Simulation summary

According to r2SCAN+rVV10, a cluster of 6 Nb atoms on Si(111) with each top Si atom bonded to one CH₃ (lowest heaped or upright form) (remark: may include a change of the surface itself) has a minimum intra-cluster Nb-Nb bond length of 2.29 angstrom, a minimum distance to surface H atoms of 2.33 angstrom, a cluster net charge from Bader analysis of 0.29 e, a Σm_Hirshfeld over the cluster atoms (spin only) of 1.9 μ_B and a cluster–support adhesion energy, E_adh (gas-phase cluster fixed in the adsorbed geometry as reference, positive for binding) of 1.27 eV.